Computed values

compound  symmetry  case  functional  result
VNbTi2N4  No. 47  -3% biaxial strain in the (001) plane, other dimensions held  GFN1-xTB (tight binding)  energy relative to the unstrained cell 29.77 meV/atom; mean in-plane stress, positive in tension -21.36 GPa
AlGa6Co16Zr6  No. 225  -  PBE  net magnetic moment 0.19 μB/atom
tetragonal WO3  No. 130  -  LDA  energy relative to the P-421m structure -1.63 meV/atom
In5PAs2Sb2  No. 8  -2.4% biaxial strain in the (010) plane  PET-OMat-S (machine-learned potential)  energy relative to the unstrained cell 10.38 meV/atom; mean in-plane stress, positive in tension -2.215 GPa